Simulation summary

We ran MACE-MPA-0+D3(BJ) (machine-learned potential) on cubic Ag<sub>2</sub>O (sheared by +2.4% between the [001] and [110] axes) and found that its energy relative to the unstrained cell is -0.018 meV/atom and its shear stress is -0.011 GPa. When Sc2GaAlO6 (R3) is calculated with PBEsol+U, the mean electron mass is 0.59 m_e.